First-principles data

Task: estimate the r²SCAN result for orthorhombic antipolar Hf₀.₅Zr₀.₅O₂ (space group No. 61, Pbca) containing scandium on 6.25% of its cation sites and charge-balancing oxygen vacancies on 1.56% of its O sites (coherent with the (001) plane of the polar phase at 0% biaxial strain, in its own most stable orientation, one SQS supercell (Hf₁₅Zr₁₅Sc₂O₆₃)) (remark: not checked against measurements).
Answer: ΔE relative to the polar Pca2_1 film -8.4 meV per formula unit

Task: estimate the r2SCAN+rVV10 result for Mg-doped, O-deficient tetragonal ZrO₂ (P42/nmc) with Mg on 3.12% of cation sites and compensating vacancies on 1.56% of O sites (coherent with the (001) plane of the polar phase at -1% biaxial strain, in its own most stable orientation, one SQS supercell (Zr₃₁MgO₆₃)) (remark: this method missed its lab check).
Answer: ΔE relative to the polar Pca2_1 film 15.2 meV per formula unit

Q: What does r²SCAN give for non-polar orthorhombic (Pbcn) HfO2 (clamped to the polar phase's (001) plane at +1% biaxial strain, in its own lowest orientation) (remark: not checked against measurements)?
A: The ΔE relative to the polar Pca2_1 film is 60.9 meV per formula unit.

Q: What does r²SCAN give for Al-doped monoclinic HfO₂ (P21/c) with Al on 6.25% of cation sites and charge-compensating vacancies on 1.56% of O sites (coherent with the (001) plane of the polar phase at 0% biaxial strain, in its own most stable orientation, one SQS supercell (Hf₃₀Al₂O₆₃)) (remark: not checked against measurements)?
A: The ΔE relative to the polar Pca2_1 film is -43.8 meV per formula unit.

Task: estimate the r2SCAN+rVV10 result for orthorhombic antipolar Hf₀.₅Zr₀.₅O₂ (space group No. 61, Pbca) containing lanthanum on 6.25% of its cation sites and charge-balancing oxygen vacancies on 1.56% of its O sites (coherent with the (001) plane of the polar phase at +2% biaxial strain, in its own most stable orientation, one SQS supercell (Hf₁₅Zr₁₅La₂O₆₃)) (remark: not checked against measurements).
Answer: ΔE relative to the polar Pca2_1 film -19.0 meV per formula unit

Task: estimate the LDA result for ZrO₂, polar orthorhombic phase (Pca21) (polar-phase (111) in-plane lattice, ε∥ = -3%, this phase in its lowest-energy epitaxial orientation) (remark: not checked against measurements).
Answer: ΔE relative to the polar Pca2_1 film -0.6 meV per formula unit

Task: estimate the LDA result for Ba-doped monoclinic ZrO₂ (P21/c) with Ba on 3.12% of cation sites and charge-compensating vacancies on 1.56% of O sites (coherent with the (111) plane of the polar phase at +1% biaxial strain, in its own most stable orientation, one SQS supercell (Zr₃₁BaO₆₃)) (remark: not checked against measurements).
Answer: ΔE relative to the polar Pca2_1 film 22.6 meV per formula unit

Q: What does PBEsol give for Ba-doped monoclinic HfO₂ (P21/c) with Ba on 3.12% of cation sites and charge-compensating vacancies on 1.56% of O sites (coherent with the (111) plane of the polar phase at +1% biaxial strain, in its own most stable orientation, one SQS supercell (Hf₃₁BaO₆₃)) (remark: not checked against measurements)?
A: The ΔE relative to the polar Pca2_1 film is 21.0 meV per formula unit.

Q: What does r2SCAN+rVV10 give for antipolar Pbca-ZrO₂ with 6.25% of the host cations replaced by cerium (coherent with the (001) plane of the polar phase at -3% biaxial strain, in its own most stable orientation, one SQS supercell (Zr₃₀Ce₂O₆₄)) (remark: not checked against measurements)?
A: The ΔE relative to the polar Pca2_1 film is -82.9 meV per formula unit.

Q: What does r2SCAN+rVV10 give for antipolar Pbca-HfO₂ with 6.25% of the host cations replaced by titanium (coherent with the (001) plane of the polar phase at -2% biaxial strain, in its own most stable orientation, one SQS supercell (Hf₃₀Ti₂O₆₄)) (remark: not checked against measurements)?
A: The ΔE relative to the polar Pca2_1 film is -45.3 meV per formula unit.

Task: estimate the PBEsol result for antipolar Pbca-HfO₂ with 6.25% of the host cations replaced by cerium (coherent with the (001) plane of the polar phase at -2% biaxial strain, in its own most stable orientation, one SQS supercell (Hf₃₀Ce₂O₆₄)) (remark: not checked against measurements).
Answer: ΔE relative to the polar Pca2_1 film -41.2 meV per formula unit

Task: estimate the PBEsol result for orthorhombic antipolar HfO₂ (space group No. 61, Pbca) containing calcium on 3.12% of its cation sites and charge-balancing oxygen vacancies on 1.56% of its O sites (coherent with the (111) plane of the polar phase at -1% biaxial strain, in its own most stable orientation, one SQS supercell (Hf₃₁CaO₆₃)) (remark: not checked against measurements).
Answer: ΔE relative to the polar Pca2_1 film -17.9 meV per formula unit

Task: estimate the PBEsol result for Gd-doped, O-deficient tetragonal Hf₀.₅Zr₀.₅O₂ (P42/nmc) with Gd on 6.25% of cation sites and compensating vacancies on 1.56% of O sites (coherent with the (001) plane of the polar phase at -3% biaxial strain, in its own most stable orientation, one SQS supercell (Hf₁₅Zr₁₅Gd₂O₆₃)) (remark: the same calculation in r2SCAN+rVV10 missed its lab check).
Answer: ΔE relative to the polar Pca2_1 film -14.4 meV per formula unit

Q: What does PBEsol give for polar orthorhombic (Pca21) Hf0.5Zr0.5O2 with Y on 6.25% of the cation sites and compensating vacancies on 1.56% of the O sites (clamped to the polar phase's (001) plane at +2% biaxial strain, in its own lowest orientation, one quasi-random Hf15Zr15Y2O63 cell) (remark: not checked against measurements)?
A: The ΔE relative to the polar Pca2_1 film is -13.5 meV per formula unit.

Q: What does PBEsol give for Gd-doped, O-deficient tetragonal ZrO₂ (P42/nmc) with Gd on 6.25% of cation sites and compensating vacancies on 1.56% of O sites (coherent with the (001) plane of the polar phase at 0% biaxial strain, in its own most stable orientation, one SQS supercell (Zr₃₀Gd₂O₆₃)) (remark: the same calculation in r2SCAN+rVV10 missed its lab check)?
A: The ΔE relative to the polar Pca2_1 film is 8.2 meV per formula unit.

Q: What does HSE06 on r2SCAN+rVV10 geometries give for antipolar orthorhombic (Pbca) HfO2 with Mg on 3.12% of the cation sites and compensating vacancies on 1.56% of the O sites (clamped to the polar phase's (001) plane at +1% biaxial strain, in its own lowest orientation, one quasi-random Hf31MgO63 cell) (remark: not checked against measurements)?
A: The ΔE relative to the polar Pca2_1 film is -10.6 meV per formula unit.